Calculated properties

formula  symmetry  case  method  remark  result
amorphous SiO₂ with 4.1 OH groups/nm²  -  Cl atom (in Cl2Si; bonded to Si; one of 2 alike) of the adsorbed product of the step O-H* + O-SiCl3* → (O)2SiCl2* + HCl (earlier: SiCl4 binds at O-H and loses Cl as HCl), surface coverage 0.69 nm⁻²  r²SCAN+rVV10  one small patch, and a learned potential made the glass; the surface is metastable, as it has a lower form; the product may have lower forms  d_Cl-Si 2.02 angstrom; z − z(top heavy atom of the adsorbate-free surface) 2.1 angstrom
step from cyclo[C(CH₂)CHCHCHCH]* and O* (initial state) to cyclo[C(CH₂)CCHCHCH]* and OH* (final state) on the Pt(111) facet  -  -  r²SCAN+rVV10//rev-vdW-DF2  the same calculation in rev-vdW-DF2 missed its lab check  transition-state energy relative to the separately adsorbed reactants 1.66 eV
magnesium- and zirconium-codoped wurtzite AlN, with 16.7% and 16.7% of cation sites occupied, respectively  -  (0001) film, -3% epitaxial strain, one Al₃₂Mg₈Zr₈N₄₈ SQS supercell, single-domain state  r²SCAN+rVV10  not checked against measurements  piezoelectric tensor element e33 1.58 C/m2; piezoelectric tensor element e31 -0.77 C/m2; piezoelectric tensor element e15 -0.58 C/m2; e31,eff of a substrate-clamped thin film -1.40 C/m2
tetragonal PbTiO₃  P4mm, No. 99  substitutional carbon impurity at the titanium site (C_Ti)  r²SCAN with HSE06 band edges  -  zero-phonon line for electron capture in charge state +2 2.64 eV; Franck–Condon shift for electron capture at charge +2 1.02 eV; avg. phonon energy (e⁻ capture at q = +2) 50 meV; lower limit of the Huang-Rhys parameter for electron capture at q = +2 20.2; classical barrier height E_b for radiationless electron capture at defect charge +2 0.65 eV; emission FWHM at 300 K for electron capture in charge state +2 0.62 eV
Ga1 In1 O4 Zn1  P2/m, No. 10  gallium vacancy (V_Ga), Ga and Zn ordered in rows, charge -2, spin 1/2, about Cs symmetry, nucleus: Ga with 5 O at 1.81 to 2.15 Å, 2.15 Å from the atom with the most spin  HSE  this charge is never the stable one; a lower, rearranged state exists; the state is in doubt; the isotropic part lacks core polarization  isotropic hyperfine parameter a(⁶⁹Ga) -53.6 MHz; ⁶⁹Ga anisotropic hyperfine parameter b (A∥ = a + 2b) -0.84 MHz
Mo/N-terminated β-Mo₂N(001) with an adsorbed layer of CH₃  -  A = 1.08 nm²  rev-vdW-DF2  not checked against measurements  mean adsorption energy per adsorbate at 9.3 per nm² (negative values mean binding) -2.13 eV; mean adsorption energy per adsorbate at 11.1 per nm² (negative values mean binding) -1.79 eV
amorphous Ga-Zn oxide (Ga:Zn = 1:1)  -  O atom (bonded to 3 Ga; 2.99 Å from the defect) at an O vacancy (charge +2; the missing O was bonded to 2 Ga and 2 Zn; nearest metals Ga at 1.8 Å, Ga at 2.4 Å, Zn at 2.5 Å, Zn at 2.8 Å and Zn at 2.8 Å)  r²SCAN  not checked against measurements; a learned potential made the glass; includes a lasting rearrangement of the glass; without the cell's charged background, about 0.2 eV higher per unit of positive charge; with the core hole its sign may differ  initial-state ΔBE(O 1s) vs. the O mean in the defect-free film -0.26 eV; initial-state O 1s core-level binding energy shift relative to the same atom in the defect-free structure 0.18 eV
amorphous Si₃N₄ with 4.3 NH₂ and 4.3 NH per 100 Å² of surface  -  reaction [C2H3O2]* + HfCp(OMe)3 → OMe* + [C2H3O2]Hf(C5H5)(OMe)2 (HfCp(OMe)3 = (cyclopentadienyl)trimethoxohafnium) at a full inhibitor layer of acetic acid (bound by AcOH + NH2* → C2H3O2* + NH3; 4.3 per nm²), surface cell area 1.16 nm², p = 10 Pa  transition-state theory on rev-vdW-DF2//r²SCAN+rVV10  not checked against measurements; a higher saddle may lie on the way; from a constrained structure, not a true saddle; its edge-sharing tetrahedra may be unusually reactive; one patch of a glass that a learned potential made; the by-product is still bonded; the slab has a lower form; with estimated vibrations  log10 of net reaction events per site per second at 150 °C, disregarding competing reactions -17.2; log10 of net reaction events per site per second at 250 °C, disregarding competing reactions -15.2; log10 of net reaction events per site per second at 350 °C, disregarding competing reactions -13.9
anatase (TiO₂)  -  substitutional magnesium impurity at the titanium site (Mg_Ti), charge -1, spin 1/2, about C2v symmetry, nucleus: Mg with 6 O at 2.01 to 2.18 Å, part of the defect, 2.18 Å from the atom with the most spin  HSE  this charge is never the stable one  ²⁵Mg NQCC 4.97 MHz; asymmetry parameter η 0.74; integrated spin magnetization in the atom's Voronoi volume -0.002 electrons; s-orbital spin population in the atom's PAW sphere -0.001 electrons; spin-up minus spin-down p occupation in the atom's PAW sphere -0.001 electrons
glassy Ga₂O₃  -  Ga atom (neighbours O at 1.83, 1.88, 1.93, 1.95 and 2.14 Å; nearest metal Ga at 2.91 Å; 3.73 Å from the defect) at interstitial H (charge 0; as a hydroxyl; nearest metals Ga at 2.2 Å, Ga at 2.6 Å, Ga at 2.7 Å, Ga at 2.7 Å and Ga at 2.7 Å)  HSE06 on r²SCAN geometries  a learned potential made the glass; this form is never the stable one in HSE06  s-orbital spin population in the atom's PAW sphere -0.001 electrons; on-site p spin magnetisation within the PAW radius -0.002 electrons; d spin density integrated over the atom's PAW sphere 0.000 electrons
amorphous In-Ga-Zn oxide (In:Ga:Zn = 10:1:1)  -  O atom (bonded to 3 In; 2.53 Å from the defect) at an O vacancy holding two H (charge +2; as one H on metal and a hydroxyl; the missing O was bonded to 3 In; nearest metals In at 1.8 Å, In at 2.3 Å, In at 2.3 Å, In at 3.2 Å and In at 3.6 Å)  LAK on r²SCAN geometries  such values missed their lab check; a learned potential made the glass  oxygen-17 quadrupolar coupling C_Q 2.99 MHz
SiH₂Br₂* on Si-terminated TaSi₂(101̄2)  -  -  detailed balance with unit sticking on r²SCAN+rVV10//rev-vdW-DF2  the same calculation in rev-vdW-DF2 missed its lab check on binding energies; some starts fell apart, so it may be short-lived  log10(k_d/s⁻¹) for desorption at 200 °C 6.6; log10(k_d/s⁻¹) for desorption at 300 °C 8.4; log10(k_d/s⁻¹) for desorption at 400 °C 9.6
disordered RuO₂ layer on Ru(0001), with 3.8 OH per nm² (a model of ruthenium's native oxide)  -  reaction [C4H12NSi]* + Ru(tmm)(CO)3 → [C4H12NSi]Ru(tmm)(CO)2* + CO (Ru(tmm)(CO)3 = tricarbonyl(trimethylenemethane)ruthenium) at a full inhibitor layer of bis(dimethylamino)dimethylsilane (bound by SiMe2(NMe2)2 + H* → SiC4H12N* + C2H7N; 1.9 per nm²), surface cell area 1.57 nm², p = 10 Pa  transition-state theory on optB88-vdW//r²SCAN+rVV10  not checked against measurements; an unconfirmed saddle; its electronic state is in doubt; one patch of a glass that a learned potential made; with estimated vibrations  log10 of net reaction events per site per second at 150 °C, disregarding competing reactions -16.6; log10 of net reaction events per site per second at 250 °C, disregarding competing reactions -13.7; log10 of net reaction events per site per second at 350 °C, disregarding competing reactions -11.7
otherwise hydrogen-covered germanium (110) surface  -  reaction SnH3* → SnH* + H2(g) (elimination from an adsorbed fragment; the group's H leaves with one of its own H atoms) at two bonded surface atoms (Ge-SnH3 and Ge-H), surface supercell of 1.36 nm²  RPBE//r²SCAN+rVV10  not checked against measurements; a higher saddle may lie on the way; the surface rearranged as it relaxed  E_act 1.36 eV; reverse reaction barrier relative to the adsorbed product state 1.19 eV
cubic Y₂O₃  Ia3̄, No. 206  substitutional antimony impurity at the yttrium site (Sb_Y), charge -2, on the Y site with 6 O at 2.25 to 2.33 Å, atom: O with 1 Sb at 2.11 Å and 3 Y at 2.20 to 2.32 Å, 2.1 Å from the defect  r²SCAN  -  net Bader charge on O in the ground state -1.41 e; shift in the QTAIM atomic charge of O from its value in the defect-free crystal 0.06 e
Pca2₁ Hf₀.₅Zr₀.₅O₂ with 3.12% Co on cation sites, compensated by vacancies on 1.56% of O sites  -  zero stress, single Zr₁₆Hf₁₅CoO₆₃ SQS, single domain, axis 1 ∥ long axis, axis 3 ∥ P (fluorite reference)  GGA-PBEsol  not checked against measurements  elastic stiffness C11 352 GPa; elastic stiffness C22 368 GPa; elastic stiffness C33 368 GPa; elastic stiffness C23 123 GPa; elastic stiffness C13 110 GPa; elastic stiffness C12 137 GPa
wurtzite GaN  P63mc  vacancy of Ga next to a vacancy of N, net spin 1 μB at charge +1 and 0 μB at charge 0  HISS + one-dimensional multiphonon theory with HSE06 coupling  from an extrapolated curve; depends on where the coupling is taken; such values missed their lab check badly, and real capture can be far faster  hole capture cross section by direct multiphonon emission at 300 K for the defect in charge state 0 8.4e-18 cm²
Ru (0001), bare  -  reaction Hf(NO3)4 → HfN4O12* (with its ring open) at a full inhibitor layer of butanethiol (bound by BuSH → C4H9S* + ½ H2; 5.7 per nm²), surface cell area 1.57 nm², p = 10 Pa  transition-state theory on optB88-vdW//r²SCAN+rVV10  not checked against measurements; an unconfirmed saddle; the inhibitors move aside, over an unknown barrier; with estimated vibrations  decadic logarithm of the reaction probability per incident molecule at 250 °C -22.4
diamond cubic Si  Fd-3m  C on Si's site next to interstitial N, in its lowest form at each charge  DD-r²SCAN  -  transition level ε(+/0) measured from the VBM 0.34 eV; linear pressure coefficient of ε(+1/0) − E_VBM -13 meV/GPa; pressure coefficient of E_C − ε(+1/0) -4 meV/GPa
reaction C2H6* → 2 CH3* on Si-terminated hexagonal MoSi2(10-11)  -  -  rev-vdW-DF2  not checked against measurements  reaction energy with each species adsorbed separately -0.51 eV
amorphous phase of In-Ga-Zn-O with 1:3:2 cation stoichiometry  -  Ga atom (bonded to 4 O; 3.01 Å from the defect) at an O vacancy holding one H (charge +1; as H on metal; the missing O was bonded to 2 In and 1 Ga; nearest metals Ga at 1.8 Å, In at 2.1 Å, In at 2.2 Å, Ga at 3.1 Å and Ga at 3.2 Å)  HSE06 on r²SCAN geometries  such values missed their lab check; a learned potential made the glass; the sign means little, as η is near 1  C_Q(⁷¹Ga) 21.2 MHz
Ni1 Si3 Y1  Cmmm, No. 65  crystal structure from r2SCAN, cell edges a, c, b in order of increasing length  LAK  -  Fermi velocity averaged over the Fermi surface 7.36 ×10⁵ m/s
surface step Rh(CH₃)Cl₂* + H* → RhCl₂* + CH₄* on the Al/Rh-terminated (110) face of RhAl  -  -  rev-vdW-DF2  this method missed its lab check  transition-state energy relative to the separately adsorbed reactants 0.73 eV
reactant-side complex in the vapor-phase MoOF₄ + Si(OH)(OSiH₃)₃ reaction producing Mo(OSi(OSiH₃)₃)(OH)F₄  -  singlet; second reactant: a molecular model of a lone silanol; surface modeled: silica  PW6B95-D3(BJ)//ωB97X-D3(BJ)  not checked against measurements  enthalpy relative to the separated reactants at 298 K -37.4 kJ/mol
pristine (1̄11) facet of m-HfO₂  -  surface O atom (bonded to H and 2 Hf; donating an H bond to S; 0.1 Å above the adsorbate-free surface's top heavy atom) beside reacted EtSH (split into C2H5S (on Hf) and H (on O)), surface coverage 0.76 nm⁻²  r²SCAN ΔSCF on r²SCAN+rVV10 geometries  its lab check passed, but had no case like this; other products may be lower  O 1s BE (vs. E_vac of the adsorbate-free surface, one-point calibration to experiment) 536.84 eV; O 1s binding energy shift relative to the substrate peak 1.35 eV; O 1s initial-state shift vs. the substrate line 0.38 eV; final-state relaxation term in BE(O 1s) − BE(substrate O 1s) 0.97 eV
4H-SiC  P63mc  Ti on Si's site next to a vacancy of C, on the hexagonal site of C and the quasi-cubic site of Si, net spin 0 μB at charge 0 and 1 μB at charge -1  HISS  the spin is unsure; a lower electronic state was found; from an extrapolated curve; such barriers missed their lab check, and real ones can be far lower  classical electron trapping barrier from configuration-coordinate potential energy curves, defect charge 0 before capture 0.56 eV
the gas-phase reaction BH2N(C(CH3)(NCH3))(CH3) → BHN(C(CH3)(NCH3))(CH3) + H  -  -  CCSD(T)//PBE0-D3(BJ)  not checked against measurements  reaction enthalpy at 298 K 358.5 kJ/mol
Ta  Im3̄m, No. 229  Cu solute substituting for Ta at the screw dislocation with Burgers vector 1/2⟨111⟩, Burgers vector b = 1/2⟨111⟩, ξ = ⟨111⟩, linear defect density of 1 per 8.5 Å  GGA-PBEsol  -  distance between Cu and its closest neighboring atom at the core 2.68 angstrom; Löwdin Q(Cu), core site 0.67 e; distance of the lowest-energy site from the dislocation core centre 3.1 angstrom; excess Voronoi volume of its most stable site in the clean dislocation core 0.6 %
a-In-Zn-O (cation ratio In:Zn = 1:1)  -  O atom (bonded to 2 In and 1 Zn at 2.01 to 2.24 Å), undefected host, quenched structure no. 2  LAK on r²SCAN geometries  such values missed their lab check; a learned potential made the glass; the sign means little, as η is near 1  oxygen-17 quadrupolar coupling C_Q -3.21 MHz
polar orthorhombic (Pca21) ZrO2 with Sn on 6.25% of the cation sites and uncompensated vacancies on 3.12% of the O sites  -  stress-free, one quasi-random Zr30Sn2O62 cell, uniform polarization reversal with oxygen crossing the cation planes, through Pbcm  HSE06 on r²SCAN+rVV10 geometries  -  theoretical band-gap energy (at the transition state) 3.61 eV
gaseous Hf(SiI(OSiH3)2)I3  -  -  ωB97X-D3(BJ)  -  net dipole moment 3.28 D
cubic BAs  -  sodium at an interstitial site (Naᵢ), q = +1  r²SCAN  -  separation between the sodium atom and each of its 4 nearest boron atoms 2.19 angstrom; k_stretch(Na–B) for the 4 nearest B atoms 6.2 eV/Å²; separation between the sodium atom and each of its 6 nearest arsenic atoms 2.50 angstrom; k_stretch(Na–As) for the 6 nearest As atoms 5.3 eV/Å²